Computed values

At the hybrid DFT (HSE06) level, interstitial H near the pseudomorphic Al<sub>0.5</sub>Ga<sub>0.5</sub>N/GaN(0001) interface (in the GaN layer, 5.3 Å from its Ga-polar (0001) boundary with Al<sub>0.5</sub>Ga<sub>0.5</sub>N (interface 1), +1 state bonded to 1 N, -1 state to 3 Ga) (remark: one site in one model) shows a shortest interatomic distance from the H atom to a bonded neighbour, Ga, charge state -1 of 1.832 Å.